Computed values

Within r2SCAN+SOC, a Si substitutional on P in In$_{3}$AgP$_{2}$Te$_{2}$ (No. 115) (substituted fraction x = 1/8) (remark: doubtful: it includes the strain energy of another functional's geometry) is found to have a ΔE$_{sub}$ of 1.27 eV.

A Bi substitutional on Te (site 4 of 5) in ZnHg$_{3}$CdTe$_{5}$ (No. 160) (substituted fraction x = 1/20) was studied in hybrid DFT (HSE06), where its ΔE$_{sub}$ equals 2.14 eV.

A Bi substitutional on Ge (site 1 of 3) in ordered Sn$_{0.4}$Ge$_{0.3}$Si$_{0.3}$ (No. 8) (substituted fraction x = 1/9) was studied in PET-OMAD-S (machine-learned potential), where its ΔE$_{sub}$ equals 0.62 eV.

An Au substitutional on Ag (3-fold site) in Ag$_{3}$SiF$_{7}$ (No. 8) (substituted fraction x = 1/9) was studied in DFT (r2SCAN) (remark: doubtful: it includes the strain energy of another functional's geometry), where its ΔE$_{sub}$ equals 1.34 eV.

Within hybrid DFT (HSE06), a Sb substitutional on Se in CrCsSe$_{2}$ (No. 166) (substituted fraction x = 1/14) (remark: doubtful: it includes the strain energy of another functional's geometry) is found to have a ΔE$_{sub}$ of 2.49 eV.

Within hybrid DFT (HSE06), a La substitutional on Sc (site 2 of 2) in ScYO$_{3}$ (No. 146) (substituted fraction x = 1/8) is found to have a ΔE$_{sub}$ of 0.40 eV.

V substituting for W in TaWMoP3 (R3) (1 in 4) was studied in DFT (PBEsol), where its ΔE$_{sub}$ equals -0.82 eV.

Within DFT (r2SCAN), a Mo substitutional on Al in chalcopyrite AlCuTe$_{2}$ (substituted fraction x = 1/8) (remark: doubtful) is found to have a ΔE$_{sub}$ of 2.96 eV.